Simulation summary

Calculations on splitting of chemisorbed C₂H₆ into adsorbed C₂H₅ and a hydrogen adatom on Si-terminated NbSi₂(101̄2) with harmonic transition-state theory on RPBE//rev-vdW-DF2 yield a log10(k_rev/s⁻¹) at 300 °C, per site at unit coverages of 1.0 and a log10 of the reactive sticking coefficient at 300 °C of -15.4. Calculations on CoH* → Co* + H* on the Al,Co-terminated (110) face of CoAl with harmonic transition-state theory on optB88-vdW//rev-vdW-DF2 (remark: the same calculation in rev-vdW-DF2 missed its lab check on barriers; the program warned about an electronic state) yield a log10(k_rev/s⁻¹) at 300 °C, per site at unit coverages of 9.7. With harmonic transition-state theory on RPBE//rev-vdW-DF2, we obtain for the reaction SiH3SiH2* → SiH3* + SiH2* on Sc/Si-terminated ScSi(010) (axes c < a < b) (remark: the program warned about an electronic state) a log10(k_rev/s⁻¹) at 300 °C, per site at unit coverages of 3.9. Calculations on the reaction Si(CH3)3(N(C(CH3)(NCH3))(CH3))* → Si(CH3)2(N(C(CH3)(NCH3))(CH3))* + CH3* on Ru(0001) with harmonic transition-state theory on RPBE//rev-vdW-DF2 yield a log10(k_rev/s⁻¹) at 300 °C, per site at unit coverages of -3.7 and a log10 of the reactive sticking coefficient at 300 °C of -22.0. With harmonic transition-state theory on optB88-vdW//rev-vdW-DF2, we obtain for the elementary step SiH₂OCH(CH₂N(CH₃)₂)(CH₃)* → SiHOCH(CH₂N(CH₃)₂)(CH₃)* + H* on the (111) surface of nickel (remark: the same calculation in rev-vdW-DF2 missed its lab check on barriers) a log10(k_rev/s⁻¹) at 300 °C, per site at unit coverages of 9.6. Calculations on the step in which adsorbed H₂O and adsorbed F react to give adsorbed HF and adsorbed OH on Rh(111) with harmonic transition-state theory on RPBE//rev-vdW-DF2 yield a log10(k_rev/s⁻¹) at 300 °C, per site at unit coverages of 12.0. With harmonic transition-state theory on r²SCAN+rVV10//rev-vdW-DF2, we obtain for Co(CO)(NO)(a) → Co(CO)(a) + NO(a), CoSi(100), Co/Si termination (remark: the same calculation in rev-vdW-DF2 missed its lab check on barriers; the energy of spin polarization is rev-vdW-DF2's; an earlier saddle may be higher; the slab's lower magnetic state isn't used) a log10(k_rev/s⁻¹) at 300 °C, per site at unit coverages of 10.7. Calculations on Al(CH₃)₃Br* → Al(CH₃)₂Br* + CH₃* on Al-terminated Al₃Ti(110) with harmonic transition-state theory on RPBE//rev-vdW-DF2 (remark: an adsorbate has partly split; only an estimate, as no saddle converged; further bonds break past the saddle) yield a log10(k_rev/s⁻¹) at 300 °C, per site at unit coverages of 8.4. Calculations on CH₂NH₂* → CHNH₂* + H* on the Si-terminated (101̄1) surface of hexagonal MoSi₂ with harmonic transition-state theory on RPBE//rev-vdW-DF2 yield a log10(k_rev/s⁻¹) at 300 °C, per site at unit coverages of 7.7. Calculations on the reaction TiBr4* + SiH3* → TiBr3* + SiH3Br* on Si-terminated TiSi(210) (axes b < c < a) with harmonic transition-state theory on rev-vdW-DF2 (remark: this method missed its lab check on barriers) yield a log10(k_rev/s⁻¹) at 300 °C, per site at unit coverages of 5.2. Calculations on the reaction SiCl4* → SiCl3* + Cl* on Si-terminated tetragonal WSi2(112) with harmonic transition-state theory on RPBE//rev-vdW-DF2 (remark: the saddle is mainly another motion than the bond's breaking) yield a log10(k_rev/s⁻¹) at 300 °C, per site at unit coverages of -6.9 and a log10 of the reactive sticking coefficient at 300 °C of -12.5. With harmonic transition-state theory on RPBE//rev-vdW-DF2, we obtain for the reaction POF3* → PF3* + O* on Ir(111) a log10(k_rev/s⁻¹) at 300 °C, per site at unit coverages of 4.9 and a log10 of the reactive sticking coefficient at 300 °C of -9.6. Calculations on the reaction Al(acac)Cl2* → Al(acac)Cl* + Cl* on Al-terminated θ-CuAl2(001) (acac: acetylacetonate) with harmonic transition-state theory on rev-vdW-DF2 (remark: this method missed its lab check on barriers; the surface itself rearranges) yield a log10(k_rev/s⁻¹) at 300 °C, per site at unit coverages of 9.4. Calculations on the reaction SiI* → I* + Si* on Ni-terminated δ-Ni2Si(100) (axes b < a < c) with harmonic transition-state theory on optB88-vdW//rev-vdW-DF2 (remark: the same calculation in rev-vdW-DF2 missed its lab check on barriers; the surface itself rearranges) yield a log10(k_rev/s⁻¹) at 300 °C, per site at unit coverages of 6.1. Calculations on the elementary step *Al(CH₃)₃Cl + *WCl₄ → *Al(CH₃)₂Cl + *W(CH₃)Cl₄ on the W(110) surface with harmonic transition-state theory on optB88-vdW//rev-vdW-DF2 (remark: the same calculation in rev-vdW-DF2 missed its lab check on barriers; the barrier may be far too high, as the path may not begin at the reactant's lowest pose; the path may not begin at the reactant's pose; only an estimate, as no saddle converged) yield a log10(k_rev/s⁻¹) at 300 °C, per site at unit coverages of 2.9. Calculations on the dissociation of adsorbed Zn(C₂H₅)F into adsorbed Zn(C₂H₅) and F on Mo(110) with harmonic transition-state theory on optB88-vdW//rev-vdW-DF2 (remark: the same calculation in rev-vdW-DF2 missed its lab check on barriers; no saddle, as the path falls straight to the products) yield a log10(k_rev/s⁻¹) at 300 °C, per site at unit coverages of 7.9 and a log10 of the reactive sticking coefficient at 300 °C of 0.0. Calculations on the reaction Mo((CH3)3CN)(N(CH3)2)* → Mo((CH3)3CN)* + N(CH3)2* on Si-terminated Mo5Si3(110) with harmonic transition-state theory on rev-vdW-DF2 (remark: this method missed its lab check on barriers; the barrier may be too low, as DFT didn't follow the whole path) yield a log10(k_rev/s⁻¹) at 300 °C, per site at unit coverages of 4.5. Calculations on the reaction Mo(NH)Cl4* → Mo(NH)Cl3* + Cl* on Mo/N-terminated β-Mo2N(001) with harmonic transition-state theory on optB88-vdW//rev-vdW-DF2 (remark: the same calculation in rev-vdW-DF2 missed its lab check on barriers; the program warned about an electronic state) yield a log10(k_rev/s⁻¹) at 300 °C, per site at unit coverages of 4.4. With harmonic transition-state theory on rev-vdW-DF2, we obtain for the reaction Al(CH3CH(CH2)CH3)2(Cp)* → Al(CH3CH(CH2)CH3)2* + (Cp)* on Al-terminated γ-TiAl(110) (remark: this method missed its lab check on barriers; no saddle was found on the path) a log10(k_rev/s⁻¹) at 300 °C, per site at unit coverages of 5.3 and a log10 of the reactive sticking coefficient at 300 °C of -0.1. Calculations on Ta(CO)₄* → Ta(CO)₃* + CO* on Si-terminated TaSi₂(101̄2) with harmonic transition-state theory on RPBE//rev-vdW-DF2 (remark: the barrier may be too low, as DFT didn't follow the whole path) yield a log10(k_rev/s⁻¹) at 300 °C, per site at unit coverages of 3.1. Calculations on the reaction TiCl4* + Si* → TiCl3* + SiCl* on Si-terminated C49-TiSi2(021) (axes a < c < b) with harmonic transition-state theory on RPBE//rev-vdW-DF2 (remark: the surface itself rearranges; the barrier may be too low, as DFT didn't follow the whole path; DFT didn't follow the whole path) yield a log10(k_rev/s⁻¹) at 300 °C, per site at unit coverages of 3.5. With harmonic transition-state theory on r²SCAN+rVV10//rev-vdW-DF2, we obtain for bond scission in adsorbed SiH₂I₂ yielding SiHI₂* + H* on the Ni/Si termination of NiSi(010) (Miller indices for b < a < c) (remark: the same calculation in rev-vdW-DF2 missed its lab check on barriers; a bond is so stretched that an adsorbate may be little more than its pieces) a log10(k_rev/s⁻¹) at 300 °C, per site at unit coverages of 6.0. With harmonic transition-state theory on rev-vdW-DF2, we obtain for *AlHCl → *AlCl + *H on the Al/Ir-terminated IrAl(110) facet (remark: this method missed its lab check on barriers) a log10(k_rev/s⁻¹) at 300 °C, per site at unit coverages of 11.0. With harmonic transition-state theory on RPBE//rev-vdW-DF2, we obtain for the reaction Ta(HBr)(NH2)Br2* → Ta(NH2)Br2* + HBr* on N-terminated ε-TaN(10-11) (remark: only an estimate, as no saddle converged) a log10(k_rev/s⁻¹) at 300 °C, per site at unit coverages of 7.8.